Computed values

GFN1-xTB (tight binding) predicts that SnSi5C6 [P-4m2] has a min. optical phonon freq. at Γ (imag. as negative) of 109.5 cm-1.
MACE-MPA-0 (machine-learned potential) gives Pb$_{5}$SSe$_{3}$Te [I4mm] a min. optical phonon freq. at Γ (imag. as negative) of -62.58 cm-1.
N12 predicts that RbKTe$_{5}$ [Cm] has a min. optical phonon freq. at Γ (imag. as negative) of 40.44 cm-1.
PET-MAD-S 1.6 (machine-learned potential) gives Cd$_{5}$Zn$_{3}$Se$_{6}$Te$_{2}$ [R3m] a min. optical phonon freq. at Γ (imag. as negative) of 17.78 cm-1.
rVV10 predicts that KrF3 [P21/c] has a min. optical phonon freq. at Γ (imag. as negative) of 32.63 cm-1.
MACE-MPA-0+D3(BJ) (machine-learned potential) predicts that C5H4Br2OS2 [C2/c] has a min. optical phonon freq. at Γ (imag. as negative) of 35.17 cm-1.
rVV10 predicts that PbZnTe$_{2}$ [R3m] ((0001) plane strained biaxially by +1%) has a min. optical phonon freq. at Γ (imag. as negative) of 21.74 cm-1.
MACE-MPA-0 (machine-learned potential) predicts that CdSiSbAs [I2$_{1}$2$_{1}$2$_{1}$] has a min. optical phonon freq. at Γ (imag. as negative) of 33.16 cm-1.